Simulation summary

Cs2KIn3F12 (R-3m, no. 166)
functional: DFT-r2SCAN
in-plane (ab) electron effective mass: 0.58 m₀
c-axis electron effective mass: 0.71 m₀

C6H7O2P (Pna21, no. 33)
functional: r2SCAN+rVV10
c-axis electron effective mass: 1.9 m₀
effective mass of electrons along the crystallographic b axis: 2.0 m₀
a-axis electron effective mass: 33 m₀

CH6N6O5 (P-1, no. 2)
functional: r2SCAN+rVV10
me* at 9° from [01−1]: 8.6 m₀
me* at 2° from [011]: 29 m₀

PbN2Cl2 (C2/m, no. 12)
functional: r2SCAN+rVV10
effective mass of electrons along the crystallographic b axis: 0.45 m₀
a-axis electron effective mass: 0.48 m₀
electron effective mass perpendicular to the ab plane: 6.3 m₀

PbMnCl6 (R-3m)
functional: r2SCAN+U+rVV10
in-plane (ab) electron effective mass: 1.8 m₀
c-axis electron effective mass: 1.5 m₀

Pb5Te4Se (I4/mmm, no. 139)
functional: r2SCAN+rVV10
in-plane (ab) electron effective mass: 0.23 m₀
c-axis electron effective mass: 0.34 m₀

C7H8BNO2 (P212121, no. 19)
functional: r2SCAN+rVV10
a-axis electron effective mass: 3.0 m₀
effective mass of electrons along the crystallographic b axis: 16 m₀
c-axis electron effective mass: 38 m₀

NiFe(PO4)2 (R3, no. 146)
functional: r2SCAN+U
in-plane (ab) electron effective mass: 5.5 m₀